Calculated properties

triclinic W2Ag2O7 (#2) / r2SCAN + SOC / intrinsic σ/τ at 900 K: 0.00027 ×10¹⁸ per Ω m s
hexagonal AuNdGe (#186) / r2SCAN + SOC (remark: The undoped crystal's own electrons and holes change the coefficient by 10 μV/K or more up to 10²⁰ per cm³ at 300 K, up to 10²¹ at 600 K and up to 10²¹ at 900 K, and the second set's often at heavier doping and lower temperature too. Those values, of which some even have their sign reversed, hang on the overlap, and on giving electrons and holes the same relaxation time. r2SCAN can close a real gap) / intrinsic σ/τ at 300 K: 83 ×10¹⁸ per Ω m s / intrinsic σ/τ at 600 K: 85 ×10¹⁸ per Ω m s / intrinsic σ/τ at 900 K: 88 ×10¹⁸ per Ω m s